First-principles data

| formula | space group | system | functional | remark | result |
|---|---|---|---|---|---|
| RuTiV2O8 | Imm2 | on the lattice of HfTiV2O8 | PW91 | - | density of states within about 0.4 eV of the Fermi energy 0.348 states/eV per atom |
| Mo₂SSe₂Te | P3m1 | under 6 GPa pressure | PET-OMAD-S+D3(BJ) (machine-learned potential) | without LO-TO splitting | ω_max(Γ) 441 cm^-1 |
| ZnPt₂In₃ | R3m | - | PET-OMat-S (machine-learned potential) | - | elastic stiffness c44 12.18 GPa; νH 0.420; longitudinal wave velocity of the polycrystalline aggregate 3.247 km/s; shear sound speed (polycrystalline) 1.208 km/s; Debye temperature from elastic constants 146.8 K |
| CsLiH₄SO₅ | Cm | - | PBE | doubtful | harmonic average of the effective mass of holes over crystal directions 3.288 mₑ |
| Gd₃Pt₄Ge₆ | P2₁/m | - | PBE+U | - | highest spin magnetic moment among all atomic sites 6.920 μ_B |
| Rb3FeSi2O7 | C2/c | - | PBE+U | - | mean atomic volume 18.2 A^3/atom |
| GaAlN₂ | P3m1 | - | PBEsol | - | heat of formation -1.07 eV per atom |
| ScLaBiFeO₆ | R3 | - | SevenNet-l3i5+D3(BJ) (machine-learned potential) | - | softest optical mode frequency at q = 0 (negative if unstable) 90.10 cm^-1 |